{"formula": "AlCuAgTi", "sg": "P4mm", "xc": "TM", "remark": "doubtful: it includes the strain energy of another functional's geometry", "ΔE_f [eV per atom]": -0.15}
{"formula": "Ag3CuSr4Ba4Sb4", "sg": "P-43m", "xc": "r²SCAN", "ΔE_f [eV per atom]": -0.78}
{"formula": "Cu2LuLaO5", "sg": "Cm", "xc": "HSE", "remark": "doubtful: it includes the strain energy of another functional's geometry", "ΔE_f [eV per atom]": -2.18}
{"formula": "W3Nb3Ta", "sg": "Cmcm", "xc": "PET-MAD-S 1.6 (machine-learned potential)", "ΔE_f [eV per atom]": -0.03}
{"formula": "MgZn2Cd3SeSTe4", "sg": "Cm", "xc": "MACE-MPA-0 (machine-learned potential)", "ΔE_f [eV per atom]": -0.60}
{"formula": "Zn6CaSr5", "sg": "Cmmm", "xc": "r²SCAN", "ΔE_f [eV per atom]": -0.17}
{"formula": "In3Pd2Mg2", "sg": "C2/m", "xc": "GGA-PBEsol", "ΔE_f [eV per atom]": -0.44}
{"formula": "ZnAuNi2", "sg": "Pmmn", "xc": "PET-OMat-S (machine-learned potential)", "ΔE_f [eV per atom]": -0.11}
{"formula": "Pt2Fe2Zr4SbAs3", "sg": "C2", "xc": "HSE", "ΔE_f [eV per atom]": -0.78}
{"formula": "Cd4Mg2Se2S3Te", "sg": "Cm", "xc": "GGA-PBEsol", "ΔE_f [eV per atom]": -0.76}
{"formula": "ZnCuLaMg", "sg": "F-43m", "xc": "HSE", "remark": "doubtful: it includes the strain energy of another functional's geometry", "ΔE_f [eV per atom]": -0.27}
{"formula": "Sn5SSe4", "sg": "C2/m", "xc": "GGA-PBEsol", "ΔE_f [eV per atom]": -0.44}
{"formula": "ZnMg6O7", "sg": "I4/mmm", "xc": "MACE-MPA-0 (machine-learned potential)", "ΔE_f [eV per atom]": -2.63}
{"formula": "Cu5AuPt2", "sg": "I4/mmm", "xc": "r²SCAN", "ΔE_f [eV per atom]": -0.12}
{"formula": "ordered Cd0.8Zn0.2Te", "sg": "Cm", "xc": "HSE", "ΔE_f [eV per atom]": -0.60}
{"formula": "Al2PdPtLa", "sg": "P4/nmm", "xc": "optB88-vdW", "remark": "doubtful: it includes the strain energy of another functional's geometry", "ΔE_f [eV per atom]": -1.06}